{"compound": "AsF6I2", "space_group": "C2/m", "method": "r2SCAN+rVV10", "hole mass (at 6° from c) [m_e]": 1.1, "hole mass (at 6° from the normal to the bc plane) [m_e]": 2.5, "hole mass (along b) [m_e]": 3.6}
{"compound": "Ba2Bi3", "space_group": "P4/mbm", "method": "r2SCAN+rVV10", "interband ε2 (0.5 eV)": 18, "interband ε2 (0.75 eV)": 24, "interband ε2 (1 eV)": 30, "interband ε2 (1.25 eV)": 18, "interband ε2 (1.5 eV)": 15, "interband ε2 (2 eV)": 12}
{"compound": "ZnInGaTeS3", "space_group": "P1", "method": "r2SCAN+rVV10", "band centre from the valence band top (filled shells, Ga 4s) [eV]": -7.49, "electrons per atom (filled shells, Ga 4p)": 1.8, "electrons per atom (filled shells, Te 5s)": 1.7, "band centre from the valence band top (filled shells, Te 5s) [eV]": -10.35, "electrons per atom (filled shells, Te 5p)": 4.4, "band centre from the valence band top (filled shells, Te 5p) [eV]": -1.81}
{"compound": "La4N2S3", "space_group": "C2/c", "method": "r2SCAN + SOC", "r2SCAN gap with the coupling [eV]": 2.02}
{"compound": "CaGeMgO4 olivine", "method": "r2SCAN shifted to the HSE06 gap", "refractive index at 589 nm (along a)": 1.71, "refractive index at 589 nm (along b)": 1.71, "refractive index at 589 nm (along c)": 1.75}
{"compound": "Hf2N2O", "space_group": "P1", "method": "DFT (r2SCAN)", "shear modulus [GPa]": 108, "Young's modulus [GPa]": 279, "Poisson ratio": 0.29, "density [g/cm³]": 10.5, "hydrostatic bulk modulus [GPa]": 225, "universal anisotropy index": 0.02}
{"compound": "CeY2NpO8", "space_group": "Pmmm", "method": "r2SCAN+U", "volume [Å³/atom]": 13}
{"compound": "SnTi6Zn", "space_group": "Pm-3", "method": "DFT (r2SCAN)", "electrons per atom (filled shells, Sn 5p)": 3.3, "band centre from the Fermi level (filled shells, Sn 5p) [eV]": -3.27}
{"compound": "AuPt4Zn", "space_group": "P4/mmm", "method": "DFT (r2SCAN)", "nearest neighbours (Pt–Zn) [Å]": 2.66, "nearest neighbours (Au–Au) [Å]": 2.79, "nearest neighbours (Pt–Pt) [Å]": 2.79}
{"compound": "NH4Li(H2PO4)2", "space_group": "P21/c", "method": "r2SCAN+rVV10", "electron mass within layers [m_e]": 0.52, "electron density of states mass [m_e]": 0.52, "effective density of conduction states at 300 K [per cm³]": 9.5e+18, "distance to the next conduction band [eV]": 0.88, "hole mass [m_e]": 27, "hole mass within layers [m_e]": 48}
{"compound": "NiPd2Zr", "space_group": "P4/mmm", "method": "DFT (r2SCAN)", "plasma frequency [eV]": 2.52, "rms Fermi velocity [×10⁵ m/s]": 3.96, "resistivity times mean free path [×10⁻¹⁶ Ω m²]": 41.8, "lowest plasma frequency [eV]": 2.45, "highest plasma frequency [eV]": 2.65, "resistivity times mean free path along best axis [×10⁻¹⁶ Ω m²]": 36.8}
{"compound": "Cs5N6Tc2", "space_group": "C2/c", "method": "hybrid DFT (HSE06)", "calculated least direct gap [eV]": 1.46}
{"compound": "BaTeO4", "space_group": "I41/a", "method": "DFT (r2SCAN)", "shear modulus [GPa]": 26.2, "Young's modulus [GPa]": 69.0, "Poisson ratio": 0.32, "density [g/cm³]": 5.34, "hydrostatic bulk modulus [GPa]": 61.8, "universal anisotropy index": 0.78}
{"compound": "FMnO4Tc", "space_group": "C2/m", "method": "r2SCAN+U", "energy above hull [meV/atom]": 37, "density [g/cm³]": 3.46}
{"compound": "AuTiF6", "space_group": "C2/m", "method": "r2SCAN+U+rVV10", "mean electron mass [m_e]": 17.00}
{"compound": "Tl2NpO2F4", "space_group": "C2/m", "method": "r2SCAN+U", "sizes of spin moments (with spin-orbit coupling, Np) [μB]": 0.75, "net spin moment (with spin-orbit coupling) [μB per formula unit]": 0.93}